With DFT-PBEsol, we obtain for CoFeGa (space group No. 107) a C12 of 142.6 GPa, a C13 of 169.3 GPa, a C33 of 212.7 GPa, a C44 of 124.8 GPa, a maximum site-projected spin moment of 2.244 μ_B and a Poisson's ratio (Voigt–Reuss–Hill average) of 0.341.
With DFT-PBEsol, we obtain for Fe2MnNi (space group No. 139) (remark: doubtful) a C12 of 190.1 GPa, a C13 of 129.8 GPa, a C33 of 269.2 GPa, a C44 of 163.9 GPa, a maximum site-projected spin moment of 2.247 μ_B and a Poisson's ratio (Voigt–Reuss–Hill average) of 0.236.